DFT results

When intermetallic GdMg₄Pd₄Ag (P4/m, #83) is calculated with DFT (r2SCAN), the maximum local magnetic moment is 7.07 Bohr magnetons, the Js is 0.00 T, the magnitude of the spin polarization at the Fermi level is 0.0 % and the magnetic energy difference ΔE = E_other − EFM (lowest-energy other order) is -2 meV per magnetic atom. We ran r2SCAN+U+rVV10 on the silver molybdenum chloride Ag₂MoCl₆ (R3̄, #148) and found that its maximum local magnetic moment is 1.49 Bohr magnetons, its Js is 0.11 T and its magnetic energy difference ΔE = E_other − EFM (lowest-energy other order) is 1 meV per magnetic atom. We ran DFT (r2SCAN) on Sc3TiCu2Si3 (Amm2) and found that its maximum local magnetic moment is 1.16 Bohr magnetons, its Js is 0.23 T, its magnitude of the spin polarization at the Fermi level is 1 % and its magnetic energy difference ΔE = E_other − EFM (lowest-energy other order) is 34 meV per magnetic atom. We ran DFT (r2SCAN) on the vanadium iron cobalt boride VFeCo₃B₅ (P2₁/m, #11) and found that its volumetric mass density is 7.05 g/cc, its E_compound − E_competing phases is 74 meV atom⁻¹, its cohesive energy of the solid is 5.81 eV/atom and its DOS(EF) is 0.23 per eV per atom. We ran DFT (PBE) on Na3AgS2 (Ibam) and found that its total magnetic moment per atom is 0.00 μB/atom. We ran DFT (PBE) on the gadolinium tantalum boride GdTa₂B₆ (P6/mmm, #191) and found that its formation energy is -0.70 eV/atom. Measurements on SnBr2 (Pnma) find a band gap of 3.4 eV. When SnBr2 (Pnma) is calculated with hybrid DFT (HSE06), the calculated minimum direct band gap is 3.57 eV. When Ni3Pt (Pm-3m) is measured, the saturation moment per atom is 0.38 μB (Cu3Au type (L1_2), ordered, annealed, ordered; extrapolated to 0 K). We ran DFT (r2SCAN) on Cu3Au-type Ni₃Pt and found that its maximum local magnetic moment is 0.90 Bohr magnetons, its Js is 0.70 T, its magnitude of the spin polarization at the Fermi level is 76 % and its magnetic energy difference ΔE = E_other − EFM (lowest-energy other order) is 82 meV per magnetic atom.